r²SCAN+rVV10 predicts that the reaction O-H* + Ru(C6H6)(chd) → O-Ru(C6H6)(chd·H)* (Ru(C6H6)(chd) = (benzene)(1,3-cyclohexadiene)ruthenium) at a full inhibitor layer of (dimethylamino)trimethylsilane (bound by SiMe3(NMe2) + H* → SiC3H9* + C2H7N; 2.8 per nm²), less one molecule per cell, on a-SiO$_2$ with an OH site density of 4.1 sites/nm² (slab cell with a surface area of 1.45 nm²) (remark: an unconfirmed saddle; one patch of a glass that a learned potential made; the slab has a lower form) has a Bader charge of the reacting O atom at the transition state of -1.57 e, a Bader charge of the reacting H atom at the transition state of 0.02 e, a Bader charge of the reacting Ru atom at the transition state of 0.85 e and a Bader charge of the reacting C atom at the transition state of 0.01 e.